DFT results

1. Bi2O2(SO3) in P1, electrons: r2SCAN+SOC Seebeck coefficient α for a doping density of 1e+18/cm³ at 600 K -575 μV/K, Seebeck coefficient α for a doping density of 1e+19/cm³ at 600 K -378 μV/K, Seebeck coefficient α for a doping density of 1e+20/cm³ at 600 K -196 μV/K, Seebeck coefficient α for a doping density of 1e+21/cm³ at 600 K -75 μV/K
2. laitakarite (Bi₄Se₃), electrons: HSE06+SOC Seebeck coefficient α for a doping density of 1e+18/cm³ at 600 K -70 μV/K, Seebeck coefficient α for a doping density of 1e+19/cm³ at 600 K -71 μV/K, Seebeck coefficient α for a doping density of 1e+20/cm³ at 600 K -74 μV/K, Seebeck coefficient α for a doping density of 1e+21/cm³ at 600 K -47 μV/K
3. anti-Ruddlesden–Popper Ba4As2O in I4/mmm, electrons: HSE06+SOC Seebeck coefficient α for a doping density of 1e+18/cm³ at 600 K -439 μV/K, Seebeck coefficient α for a doping density of 1e+19/cm³ at 600 K -246 μV/K, Seebeck coefficient α for a doping density of 1e+20/cm³ at 600 K -90 μV/K
4. stannite Cu₂BeSnS₄, holes: r2SCAN+SOC (remark: The undoped crystal's own electrons and holes change the coefficient by 10 μV/K or more up to 10¹⁹ per cm³ at 600 K and up to 10²⁰ at 900 K, and the second set's often at heavier doping and lower temperature too. Those values, of which some even have their sign reversed, hang on the gap, and on giving electrons and holes the same relaxation time. r2SCAN usually makes a gap too narrow. HSE06 gives these bands a gap of 1.16 eV) Seebeck coefficient α for a doping density of 1e+18/cm³ at 600 K -54 μV/K, Seebeck coefficient α for a doping density of 1e+19/cm³ at 600 K 386 μV/K, Seebeck coefficient α for a doping density of 1e+20/cm³ at 600 K 263 μV/K, Seebeck coefficient α for a doping density of 1e+21/cm³ at 600 K 121 μV/K
5. InAl3As4 in P-43m, holes: r2SCAN+SOC Seebeck coefficient α for a doping density of 1e+18/cm³ at 600 K 623 μV/K, Seebeck coefficient α for a doping density of 1e+19/cm³ at 600 K 426 μV/K, Seebeck coefficient α for a doping density of 1e+20/cm³ at 600 K 238 μV/K, Seebeck coefficient α for a doping density of 1e+21/cm³ at 600 K 99 μV/K
6. ditin trisulfide in P2₁/m, electrons: HSE06+SOC Seebeck coefficient α for a doping density of 1e+18/cm³ at 600 K -606 μV/K, Seebeck coefficient α for a doping density of 1e+19/cm³ at 600 K -410 μV/K, Seebeck coefficient α for a doping density of 1e+20/cm³ at 600 K -224 μV/K, Seebeck coefficient α for a doping density of 1e+21/cm³ at 600 K -91 μV/K
7. Ga₃AlSb₄ in P4̄3m, electrons: r2SCAN+SOC (remark: The undoped crystal's own electrons and holes change the coefficient by 10 μV/K or more up to 10¹⁸ per cm³ at 600 K and up to 10¹⁹ at 900 K, and the second set's often at heavier doping and lower temperature too. Those values hang on the gap, and on giving electrons and holes the same relaxation time. r2SCAN usually makes a gap too narrow. HSE06 gives these bands a gap of 0.83 eV) Seebeck coefficient α for a doping density of 1e+18/cm³ at 600 K -462 μV/K, Seebeck coefficient α for a doping density of 1e+19/cm³ at 600 K -280 μV/K, Seebeck coefficient α for a doping density of 1e+20/cm³ at 600 K -123 μV/K, Seebeck coefficient α for a doping density of 1e+21/cm³ at 600 K -65 μV/K
8. YTiO₃F in C2/m, holes: r2SCAN+SOC Seebeck coefficient α for a doping density of 1e+18/cm³ at 600 K 833 μV/K, Seebeck coefficient α for a doping density of 1e+19/cm³ at 600 K 635 μV/K, Seebeck coefficient α for a doping density of 1e+20/cm³ at 600 K 436 μV/K, Seebeck coefficient α for a doping density of 1e+21/cm³ at 600 K 239 μV/K